{"compound": "Cr4GeC2As", "space_group": "P-6m2", "method": "MACE-MPA-0 (machine-learned potential)", "bulk elastic modulus [GPa]": 154}
{"compound": "In₆CN₂", "space_group": "C2/m", "method": "r2SCAN", "bulk elastic modulus [GPa]": 87}